Calculated properties

crystal	space group	system	functional	remark	result
α-quartz silica	-	Ir at an interstitial site (Ir_i), Q = +1, S = 1, ~C2	DD-PBE0 on HSE06 geometries	-	total iridium spin population 1.73 electrons; total oxygen spin population 0.27 electrons; total silicon spin population 0.00 electrons
(111) surface of TiN with a full oxygen overlayer where the next nitrogen layer would lie and hydrogen on every third oxygen atom	-	Al atom (in C5H14AlO; bonded to O and 2 C, and to O of the surface) of reacted AlMe2(OiPr) (turned into C5H14AlO (with H from the slab, on O)), surface coverage 1.08 nm⁻²	r²SCAN on r²SCAN+rVV10 geometries	an idealized termination; other products may be lower; the hole is probably overscreened in this small cell	Q_Bader of Al (final state, incl. core-hole charge) 2.61 e; Bader electrons gained by the adsorbate upon core-hole creation (overestimates the charge transfer) 0.32
alpha-alumina	R-3c	Au at an interstitial site (Au_i), spin state with total moment 1 μB for defect charge +2 and 0 μB for defect charge +1	HSE	the same atoms are lower as another defect; it has rearranged away from the named sites; from an extrapolated curve; such barriers missed their lab check, and real ones can be far lower	classical hole capture barrier at charge +1 from the configuration coordinate diagram 0.76 eV
isolated F⁰–W⁰ atom pair	-	energy: CM frame, scattering: classical, potential: repulsive part, state: lowest found	scalar-relativistic r²SCAN	not checked against measurements	elastic momentum-transfer cross section Qm at 100 eV 2.91 Å²; elastic momentum-transfer cross section Qm at 300 eV 1.81 Å²; elastic momentum-transfer cross section Qm at 1000 eV 0.971 Å²; elastic momentum-transfer cross section Qm at 3000 eV 0.480 Å²
gas-phase ion-pair formation e⁻ + Ir(hfac)(C2H4) → Ir(C2H4)⁺ + hfac⁻ + e⁻	-	hfac: hexafluoroacetylacetonato	B2GP-PLYP-D3(BJ)//ωB97X-D3(BJ)	not checked against measurements	Eth (thermochemical, 0 K) 7.60 eV
InGaZnO4 (amorphous, low density, 5.53 g/cm³)	-	O atom (bonded to 3 In; to 3 In and 1 Zn without the defect; 3.80 Å from the defect) at an O vacancy holding one H (charge -1; as H on metal; the missing O was bonded to 1 In and 2 Zn; nearest metals Zn at 1.2 Å, In at 1.9 Å, Zn at 2.1 Å, Ga at 3.1 Å and Zn at 3.7 Å)	r²SCAN	such values missed their lab check; a learned potential made the glass; metals trap two of the electrons, and in HSE06 such forms are almost never as stable as charge +1; includes a lasting rearrangement of the glass	¹⁷O quadrupole coupling constant (C_Q) 5.38 MHz; EFG tensor asymmetry 0.59
isolated S⁰–Bi⁰ atom pair	-	b = 0 trajectory on the lowest electronic state found, as a function of relative translational energy	scalar-relativistic MP2	not checked against measurements	distance of closest approach at 300 eV 0.864 Å; distance of closest approach at 1000 eV 0.619 Å; distance of closest approach at 3000 eV 0.4303 Å
the gas-phase dissociation In(PH3) → In + PH3	-	-	ωB97M-V//ωB97X-D3(BJ)	not checked against measurements	0 K bond dissociation energy 0.01 eV
the reaction Al(Me-amd)(CH3)* → Al(Me-amd)* + CH3* on Al/Rh-terminated RhAl(110)	-	Me-amd: N,N'-dimethylacetamidinate	optB88-vdW//rev-vdW-DF2	this method puts whole depositions too far uphill	ΔrE for separately adsorbed species 0.23 eV
monoclinic hafnium oxide	-	H-N pair (H_i–N_i), spin magnetic moments of 1 and 0 μB in charge states +1 and 0, respectively, metastable in charge state +1	HISS	one charge is never the lowest (negative U); such values missed their lab check	free-to-bound emission linewidth at 0 K (electron capture in charge state +1) 0.52 eV
clean Si(001)-(2×1) surface with one P substituted just below the reaction site	-	reaction Si2H6(g) → Si2H5* + H* (dissociative adsorption) at the two atoms of one dimer (bare Si and bare Si), lateral cell area of 2.36 nm²	r²SCAN+rVV10	-	TS distance between the two Si atoms that become bonded 2.92 Å; transition-state interatomic distance of the H–Si bond made in the reaction 1.60 Å; d(Si–H) at the TS (bond cleaved) 1.75 Å; lower bound on the TS imaginary frequency 180 1/cm
monoclinic P21/c phase of Hf0.75Zr0.25O2 with 4.69% uncompensated vacancies on the O sublattice	-	stress-free, Hf24Zr8O61 SQS supercell, one configuration	r²SCAN	not checked against measurements	ΔE vs. Pca2_1 -46.9 meV per formula unit
(C_O + H) near the a-SiO2/a-InGaZnO4 interface (model 2)	-	at a depth of 1.7 Å in amorphous SiO2 from interface 1	HSE	one site in one model; the passivant doesn't stay bonded at the defect; its depth differs with its charge; this method missed its lab check	isotropic C-13 hyperfine coupling of the atom with the largest spin density, charge state +2 85.7 MHz
a free-standing (100) film of 4 cation layers cut from polar orthorhombic (Pca21) Hf0.5Zr0.5O2	-	polar axis c, Hf and Zr in alternate planes, with 2 H2O taken up on each face per 26 Å² cell	one-shot HSE06 on r²SCAN+rVV10 orbitals and geometries	this method missed its lab check; sensitive to the arrangement of H; the k-mesh can miss a band edge	bulk-based ionization potential (IP) of the positive polar face 6.82 eV; bulk-based ionization potential (IP) of the negative polar face 7.13 eV
wurtzite GaN	P63mc	As on N's site next to a vacancy of Ga, in its lowest form at each charge	HSE	not checked against measurements	charge-state -2 relaxation volume, Fermi level pinned to the valence band edge 9.3 Å³; relaxation volume for q = -2, EF at the CBM -2.9 Å³; ∂E^f/∂ε_biax, (001) plane, tensile ε > 0, q = -2, EF = VBM -71 meV/%; minimum ∂E_form/∂ε over orientations, uniaxial tension along [100] with lateral relaxation, charge state -2, Fermi level at Ev -85 meV/%; max. dE_f/dε over orientations (uniaxial stress ∥ [100], tensile ε > 0, q = -2, EF = E_VBM) 6 meV/%
tantalum molybdenum boride (TaMo2B2)	P4/mbm	after r2SCAN structural relaxation	HSE	-	ρ₀λ product along a (constant mean free path approximation) 10.8 ×10⁻¹⁶ Ω m²; (ρ₀λ)_c, constant mean free path 10.3 ×10⁻¹⁶ Ω m²; ρλ product (constant mean free path, from the direction-averaged conductivity) 10.6 ×10⁻¹⁶ Ω m²